Computed values

With vdW-DF-cx, we obtain for a sheet of In2SeS (Cm) (1 layer) an ionization energy of 6.11 eV.